First-principles data

Task: estimate the SevenNet-0 (machine-learned potential) result for the (010) Ca2Cu2Ga surface (C2/c) (8.3-Å-thick slab).
Answer: surface formation energy 0.67 J m-2

Task: estimate the PET-OMAD-S+D3(BJ) (machine-learned potential) result for the (110) LiZrPtGa surface (F-43m) (8.9-Å-thick slab).
Answer: surface formation energy 2.36 J m-2

Q: What does r2SCAN+rVV10 give for the (001) surface of A15 Fe (Pm-3n) (11.6 Å film) (remark: doubtful: it includes the strain energy of another functional's geometry)?
A: The surface formation energy is 2.71 J m-2.
In experiments on Fe (phase not stated), the mean surface energy is 1.95 J/m² (solid-vapor surface).

Q: What does hybrid DFT (HSE06) give for the (101) HfPd5In4 surface (P4/mmm) (9.7-Å-thick slab) (remark: doubtful: it includes the strain energy of another functional's geometry)?
A: The surface formation energy is 1.42 J m-2.

Task: estimate the r2SCAN+D3(BJ) result for the (0001) surface of In2Te3 (R-3c) (13.3 Å film) (remark: doubtful: it includes the strain energy of another functional's geometry).
Answer: surface formation energy 0.17 J m-2

Q: What does SevenNet-l3i5 (machine-learned potential) give for the (10-10) Sc3RhCu2 surface (P-3m1) (3.9-Å-thick slab)?
A: The surface formation energy is 1.09 J m-2.

Q: What does MS1 give for the (110) Ca2AgIn surface (Pmma) (9.1-Å-thick slab) (remark: doubtful: it includes the strain energy of another functional's geometry)?
A: The surface formation energy is 0.73 J m-2.

Q: What does PET-OMat-S (machine-learned potential) give for the (0001) Ba3RuN3 surface (P63/m) (8.2-Å-thick slab)?
A: The surface formation energy is 0.34 J m-2.

Task: estimate the DFT-PBEsol result for the (11-20) Mo2AlC surface (R3m) (4.5-Å-thick slab).
Answer: surface formation energy 2.77 J m-2

Q: What does MACE-MPA-0 (machine-learned potential) give for the (001) Ag2Cu3Al2 surface (C2/m) (6.9-Å-thick slab)?
A: The surface formation energy is 0.93 J m-2.

Q: What does DFT-PBEsol give for the (010) NbWMo2 surface (Immm) (9.0-Å-thick slab)?
A: The surface formation energy is 3.05 J m-2.

Task: estimate the r2SCAN+SOC result for the (11-20) Hf4C3 surface (R-3m) (4.9-Å-thick slab) (remark: doubtful: it includes the strain energy of another functional's geometry).
Answer: surface formation energy 3.24 J m-2

Q: What does vdW-DF-cx give for the (11-20) CaIrGaAl surface (R3m) (8.5-Å-thick slab) (remark: doubtful: it includes the strain energy of another functional's geometry)?
A: The surface formation energy is 1.51 J m-2.

Task: estimate the vdW-DF-cx result for the (110) RhPd5 surface (P4/mmm) (7.7-Å-thick slab) (remark: doubtful: it includes the strain energy of another functional's geometry).
Answer: surface formation energy 2.21 J m-2

Task: estimate the MACE-MPA-0 (machine-learned potential) result for the (001) V6Mo2Mn surface (C2/m) (18.9-Å-thick slab).
Answer: surface formation energy 3.22 J m-2

Task: estimate the hybrid DFT (HSE06) result for the (010) surface of NbW3Mo2 (Imma) (9.5 Å film) (remark: doubtful: it includes the strain energy of another functional's geometry).
Answer: surface formation energy 4.10 J m-2

Task: estimate the HISS result for the (010) ScZr5N6 surface (C2/m) (9.6-Å-thick slab) (remark: doubtful: it includes the strain energy of another functional's geometry).
Answer: surface formation energy 3.14 J m-2

Task: estimate the HSE12s result for the (001) HfAs surface (Cmcm) (10.9-Å-thick slab) (remark: doubtful: it includes the strain energy of another functional's geometry).
Answer: surface formation energy 1.92 J m-2

Task: estimate the SevenNet-l3i5 (machine-learned potential) result for the (100) BaAlSiF surface (P4/nmm) (4.2-Å-thick slab).
Answer: surface formation energy 0.52 J m-2

Q: What does DFT (LDA) give for the (11-20) surface of NaLiZnTe2 (P3m1) (11.0 Å film) (remark: doubtful: it includes the strain energy of another functional's geometry)?
A: The surface formation energy is 0.35 J m-2.

Task: estimate the hybrid DFT (HSE06) result for the (001) Au4Sn2Bi3 surface (C2/m) (8.1-Å-thick slab) (remark: doubtful: it includes the strain energy of another functional's geometry).
Answer: surface formation energy 0.27 J m-2

Task: estimate the Stillinger-Weber (force field) result for the (010) Hg2ZnTe3 surface (Cc) (6.8-Å-thick slab).
Answer: surface formation energy 0.55 J m-2

Task: estimate the DFT-PBEsol result for the (010) In2F3 surface (C2/m) (8.6-Å-thick slab).
Answer: surface formation energy 0.26 J m-2

Q: What does DFT (r2SCAN) give for the (100) BaYNO surface (Pca21) (10.7-Å-thick slab)?
A: The surface formation energy is 0.87 J m-2.

Q: What does GAM give for the (100) Cs2NbSeCl5 surface (I4mm) (10.9-Å-thick slab)?
A: The surface formation energy is 0.10 J m-2.

Q: What does DFT-PBEsol give for the (110) Ge4C surface (C2/m) (10.8-Å-thick slab)?
A: The surface formation energy is 0.95 J m-2.

Task: estimate the r2SCAN+D3(BJ) result for the (11-20) CaRu2O6 surface (P-31m) (5.2-Å-thick slab).
Answer: surface formation energy 0.89 J m-2

Task: estimate the DFT (r2SCAN) result for the (100) Ag2Al surface (C2/c) (7.1-Å-thick slab).
Answer: surface formation energy 1.06 J m-2

Task: estimate the hybrid DFT (HSE06) result for the (100) surface of GdAu2Si2 (I4/mmm) (4.2 Å film) (remark: doubtful: it includes the strain energy of another functional's geometry).
Answer: surface formation energy 1.18 J m-2

Q: What does hybrid DFT (HSE06) give for the (0001) FePt3 surface (P63/mmc) (8.9-Å-thick slab) (remark: doubtful: it includes the strain energy of another functional's geometry)?
A: The surface formation energy is 1.78 J m-2.

Q: What does DFT-PBEsol give for the (001) surface of V4SiSe8 (F-43m) (10.0 Å film)?
A: The surface formation energy is 0.35 J m-2.

Q: What does rev-vdW-DF2 give for the (10-10) ScZrIn surface (P63/mmc) (4.3-Å-thick slab) (remark: doubtful: it includes the strain energy of another functional's geometry)?
A: The surface formation energy is 1.54 J m-2.